Computed values

Hf on Mg's site in MgO [Fm-3m] (charge 0, spin 1, about C2h symmetry, nucleus: Mg with 6 O at 2.07 to 2.11 Å, 3.05 Å from the atom with the most spin, mean of 2 alike) was studied in DFT-HSE06 (remark: the isotropic part lacks core polarization), where its isotropic part of the ²⁵Mg hyperfine tensor equals -2.52 MHz and its ²⁵Mg axial hyperfine parameter b (A∥ = a + 2b) equals -0.10 MHz.